Calculated properties

DFT (PBE) gives trigonal ordered ZnS0.5Se0.5 (space group P3m1) a theoretical smallest direct gap of 1.307 eV.

HSE06@PBE gives CdSnGe2O7 (space group C2) (-1.6% biaxial strain in the (001) plane) a theoretical smallest direct gap of 3.935 eV.

DFT (PBEsol) predicts that cubic perovskite BaTiO3 has a theoretical smallest direct gap of 1.852 eV. As measured, BaTiO3 (Pm-3m) has a band gap of 3.41 eV (thermal gap from high-temperature equilibrium conductivity (above 600 C), conductivity minimum vs PO2).

HSE06@PBE gives monoclinic Si2CO6 (space group C2) (+1.2% uniaxial strain along [010]) a theoretical smallest direct gap of 8.571 eV.